Calculated properties

r²SCAN+rVV10 predicts that the reaction Si-C + H2 → Si-H + H-C of one molecule with one Si-C bond in organosilicate glass (SiCOH) with CH2 as a quarter of its bridges (modelled as Si32C16O48H32) (at one 1.88 Å bond picked as typical, with the attacked Si bonded to 2 O and 2 C, and the leaving C to 2 H and 2 Si at angles of 107°, 108° and 118° to the bond, in the product) (remark: the glass is a bond-switching model) has a r(Si_attacked–C_leaving) of 3.36 Å, a distance of the molecule's attacking hydrogen atom from the attacked silicon atom of 1.45 Å, a H(attacking)–H(transferred) distance of 2.25 Å and a distance d(C–H) between the leaving and transferred atoms of 1.09 Å.
r²SCAN on r²SCAN+rVV10 geometries predicts that a surface Cu atom (bonded to H and 8 Cu, and to Si of the adsorbate; 0.1 Å above the adsorbate-free surface's top heavy atom; Cu-Cu 2.45 to 2.68 Å, Cu-adsorbate Si 2.41 Å) beside reacted SiH4 (split into SiH2 (on Cu) and 2 × H (on Cu)) on pristine Cu(100) (coverage 0.99 × 10¹⁴ cm⁻²) (remark: other products may be lower) has a ground-state Bader charge of Cu of 0.08 e and a Bader charge on Cu in the core-hole state, including the charge of the hole of 0.57 e.
LAK on r²SCAN geometries gives P-substituted SiGe (F-43m, Si-site dopant fraction 6.25%, dopant concentration 1.5×10²¹ cm⁻³) (long-range-ordered alloy, regularly spaced neutral dopants, constrained to the pristine r2SCAN cell, no SO coupling) (remark: the same calculation in HSE06 missed its lab check; the sampled k-points may miss some valleys) a m*e,opt of the undoped host at matched carrier density with jellium compensation of 0.406 m0 and an unscreened plasma energy ħω_p of the undoped host at the same electron density in jellium of 2.23 eV.
ωB97M-V//ωB97X-D3(BJ) predicts that the gas-phase dissociative electron attachment e⁻ + ZrMeCl2 → ZrMeCl + Cl⁻ (remark: not checked against measurements; a ground state's spin is unsure) has a 0 K thermochemical threshold energy of 1.82 eV.